Task: estimate the PW91 result for the TiHfSi₄(1 1 0) surface (F222, no. 22) (film 8.5 angstroms in thickness) (remark: doubtful: it includes the strain energy of another functional's geometry).
Answer: specific surface energy 2.04 J/m^2

Task: estimate the DFT (r2SCAN) result for O_N (next to 3 Si) in Ge₃Si₃N₈ (R3, no. 146) (on 1 of 16 sublattice sites).
Answer: substitution energy E_sub 0.86 eV

Q: What does DFT (r2SCAN) give for a film with its surfaces parallel to the (100) planes of AlVLi₂O₄ (slab thickness of about 10 Å, surface indexed in the ordered cell)?
A: The IP is 3.07 eV.

Task: estimate the optB88-vdW result for the TiHfO₄(1 0 0) surface (I-4m2, no. 119) (film 7.8 angstroms in thickness).
Answer: EA 4.14 eV